Simulation summary

r2SCAN0 predicts that F substituting for O (F_O) in calcium tungsten oxide CaWO4 (I4_1/amd) (on 1 of 24 sublattice sites) (remark: doubtful) has a computed largest eigenvalue gap in the neighborhood of the Fermi level of 3.596 eV.

HSE06 predicts that Sn substituting for Si (Sn_Si) in ordered ZnSiP0.5As1.5 (C2) (on 1 of 12 sublattice sites) has a computed largest eigenvalue gap in the neighborhood of the Fermi level of 1.802 eV and a computed energy of the lowest unoccupied state relative to the highest occupied state of 1.802 eV.

LDA predicts that P substituting for Se (P_Se) (site 2 of 4) in S3 Se4 Zn7 (R3m) (on 1 of 12 sublattice sites) (remark: doubtful: the moment doesn't fit the electron count, so bands are partly filled on this k-mesh) has a computed largest eigenvalue gap in the neighborhood of the Fermi level of 0.924 eV and a computed energy of the lowest unoccupied state relative to the highest occupied state of 0.000 eV.

AK13 predicts that Ge3 Si8 Sn3 (R3m) has a computed largest eigenvalue gap in the neighborhood of the Fermi level of 0.615 eV and a computed energy of the lowest unoccupied state relative to the highest occupied state of 0.615 eV.

r2SCAN gives a neutral native O interstitial (O_i) in As2 Ca1 Ga2 O7 (R32) (36-atom supercell) a computed largest eigenvalue gap in the neighborhood of the Fermi level of 4.079 eV and a computed energy of the lowest unoccupied state relative to the highest occupied state of 4.079 eV.

HSE06 predicts that the neutral Al vacancy (V_Al) (site 1 of 5) in gallium aluminum nitride GaAl5N6 (P3m1) (48-atom supercell) has a computed largest eigenvalue gap in the neighborhood of the Fermi level of 1.746 eV, a computed energy of the lowest unoccupied state relative to the highest occupied state of 1.157 eV, a net spin magnetic moment per cell of 2.988 μ_B and a maximum local spin moment of 0.543 μ_B.

r2SCANh gives the neutral Te vacancy (V_Te) (next to 4 Zn) in ordered Mg0.25Zn0.75Se0.25Te0.75 (Cm) (32-atom supercell) a computed largest eigenvalue gap in the neighborhood of the Fermi level of 1.656 eV and a computed energy of the lowest unoccupied state relative to the highest occupied state of 1.656 eV.

HSE06 predicts that Ti substituting for Fe in K2TlFeO4 (I-4) (1 in 4) (remark: not the ground state; doubtful: the moment doesn't fit the electron count, so bands are partly filled on this k-mesh) has a computed largest eigenvalue gap in the neighborhood of the Fermi level of 1.898 eV, a computed energy of the lowest unoccupied state relative to the highest occupied state of 0.000 eV, a net spin magnetic moment per cell of 14.25 μ_B and a maximum local spin moment of 4.063 μ_B.